With MACE-MPA-0 (machine-learned potential), we obtain for orthorhombic ordered CuIn₀.₅Ga₀.₅Se₂ (Ama2, no. 40) a relative energy E_rel (reference: I4̄ ordering) of 29.09 meV atom⁻¹. Calculations on tetragonal ordered Sr₀.₅Ca₀.₅Zr₀.₅Ti₀.₅O₃ (P4/n, no. 85) with rigid-ion Morse (force field) yield a relative energy E_rel (reference: I4̄ ordering) of 0.354 meV atom⁻¹.